Calculated properties

Crystal & Space group & System & Functional & Remark & Result \\
\hline
As2 Ga1 In3 P2 & Amm2, orthorhombic & shear strain of +2.25% between the [100] and [010] directions & LDA & - & energy relative to the unstrained cell 0.891 meV/atom; shear stress 0.505 GPa \\
Zr2RuN3 & P-3m1 & - & PET-OMat-S (machine-learned potential) & - & energy of formation -1.09 eV/atom \\
ordered BeS$_{0.5}$Te$_{0.5}$ & I$\bar{4}$2d, tetragonal & - & r²SCAN & - & energy of formation -0.78 eV/atom \\
O9 Sr3 Ti2 Zr1 & P$\bar{3}$m1, trigonal & - & MACE-MPA-0 (machine-learned potential) & - & volume 13.1 Å³/atom \\
Cd4 Mg1 Se1 Te4 & I$\bar{4}$m2, tetragonal & - & PET-OMAD-S (machine-learned potential) & - & elastic constant C44 17.47 GPa; Poisson's ratio (Hill average) 0.359; longitudinal speed of sound in a polycrystal 3.255 km/s; transverse speed of sound in a polycrystal 1.527 km/s; elastic Debye temperature 159.9 K \\
Mg1 Sn1 Te4 Zn2 & I$\bar{4}$, tetragonal & - & BEEF-vdW & - & hole mass (harmonic mean over directions) 0.700 m_e \\
Al4Si4AsP3 & Cm & - & GGA-PBEsol & - & hole mass (harmonic mean over directions) 0.274 m_e; shear modulus (Hill average) 48.43 GPa; Young's modulus (Hill average) 122.1 GPa; highest zone-centre vibration of the computed cell 486.0 cm⁻¹; energy of mixing from AlSiP and AlSiAs in the P3m1 structure 0.207 meV/atom; Poisson's ratio (Hill average) 0.260 \\
ZnGeO3 & P-1 & - & HISS & - & volume 13.8 Å³/atom \\
N2 O1 Ti2 & Cmc2$_1$, orthorhombic & - & r²SCAN & - & calculated smallest direct gap 2.505 eV \\
Hg1 S1 Se4 Zn4 & R3m, rhombohedral & - & GGA-PBEsol & - & volume 22.9 Å³/atom \\
Pt1 Rh1 W1 & Imm2, orthorhombic & - & GGA-PBEsol & - & Poisson's ratio (Hill average) 0.286; longitudinal speed of sound in a polycrystal 5.387 km/s; transverse speed of sound in a polycrystal 2.949 km/s; elastic Debye temperature 401.0 K \\
O6 Pt1 S1 Sr1 & P312, trigonal & - & GGA-PBEsol & - & bulk modulus 125 GPa \\
wurtzite-derived Zn$_2$PN$_3$ & - & -2% axial strain in the [100] direction & r²SCAN & - & volume 10.3 Å³/atom \\
Zr2Se & P63/mmc & +1.5% biaxial strain in the (11-20) plane & HSE & without LO-TO splitting & top optical phonon 238 cm-1 \\
Zr2TiPtSi4 & Pm & on the lattice of Zr2TiNiSi4 & rMS-RPBEl & - & calculated band gap 0.00 eV \\
Ca1 O4 Ru1 & I4$_1$/a, tetragonal & - & mTASK & - & hole mass (harmonic mean over directions) 4.843 m_e; largest spin moment on one atom 1.174 μB \\